Computed values

* alpha-cristobalite SiO2 (101) surface carrying 4.9 × 10¹⁴ single silanols/cm², band of the bend of OH bonded to Si (the higher in wavenumber of 2 such; one mode per cell) at the reacting site after the step O-HfCl3* + N2H4 → O-HfCl2(NHNH2)* + HCl (earlier: HfCl4 binds at O-H and loses Cl as HCl), 1.6 nm² supercell: r²SCAN+rVV10 (remark: not checked against measurements; the product may have lower forms) infrared intensity (per cell, field normal to the surface) 0.3 km/mol
* otherwise H-terminated Si(110), band of the Si-H stretch of SiH bonded to three Si (2 modes per cell) at the reacting site after the step SiH2Cl2(g) → SiH2Cl* + Cl* (at two bonded surface atoms (bare Si and bare Ge)), 1.3 nm² supercell: PBEsol (remark: not checked against measurements; the product may have lower forms; rough, from few k-points) infrared intensity (per cell, summed over both in-plane directions) 66 km/mol
* a-InGaZnO4 with 6.9 surface OH sites per nm², band of the antisymmetric Hf-Cl stretch of Cl bonded to Hf (one mode per cell) at the reacting site after the step O-H* + O-HfCl3* → (O)2HfCl2* + HCl (earlier: HfCl4 binds at O-H and loses Cl as HCl), 1.2 nm² supercell: PBEsol (remark: not checked against measurements; one small patch, and a learned potential made the glass; the product may have lower forms; rough, from few k-points) infrared intensity (per cell, summed over both in-plane directions) 42 km/mol
* p(2×2)-O on Ru(0001) at a quarter monolayer in hcp hollows, band of the skeletal bend at N bonded to two C and two Ru (mixed with the Hf-N stretch of N bonded to two C and Hf; motion of the slab's own bonds; the lower in wavenumber of 2 such; one mode per cell) at the reacting site after the step Hf(NMe2)4 → Hf(NMe2)3* + NMe2*, 1.0 nm² supercell: PBEsol (remark: not checked against measurements; the product may have lower forms) infrared intensity (per cell, field normal to the surface) 3.4 km/mol